DFT results

With r2SCAN+rVV10//rev-vdW-DF2, we obtain for the elementary step Al(C2H5)2I* → Al(C2H5)I* + C2H5* over Al/Cu-terminated η2-CuAl(001) with lattice axes ordered b < c < a (remark: this method puts whole depositions too far uphill) a reaction energy relative to isolated adsorbed species, without coadsorbate interactions of 0.02 eV.
With rev-vdW-DF2, we obtain for the reaction CHCHCHCHCHCH* → CHCHCHCHCCH* + H* on W(110) (remark: not checked against measurements) a reaction energy relative to isolated adsorbed species, without coadsorbate interactions of -0.95 eV.
With rev-vdW-DF2, we obtain for loss of CH3 from adsorbed AlH(CH3)2, giving AlH(CH3)* and CH3*, on Al-terminated Al3Ta(110) already carrying 3.6 N(CH3)2 per nm² (1.4 nm² surface supercell) (remark: this method puts whole depositions too far uphill; an adsorbed state may be short-lived) a reaction energy relative to isolated adsorbed species, without coadsorbate interactions of -0.58 eV.
Calculations on the reaction N-H* + N-Zr(C5H5)(NMe2)2* → (N)2Zr(C5H5)(NMe2)* + HNMe2 (later ligand exchange; following N-H* + ZrCp(NMe2)3 → N-Zr(C5H5)(NMe2)2* + HNMe2; the grafted Zr is bonded to one NH of the surface) on (0001) surface of β-Si3N4 covered with NH2 (6.0 nm⁻²) and NH (6.0 nm⁻²) (1.50 nm² surface cell) with rev-vdW-DF2//r2SCAN+rVV10 (remark: not checked against measurements; may be largely strain) yield an energy of reaction including desorption of the gaseous product of 0.31 eV, an energy change to the adsorbed products, before desorption of -0.11 eV and a desorption energy of the gaseous byproduct of 0.42 eV.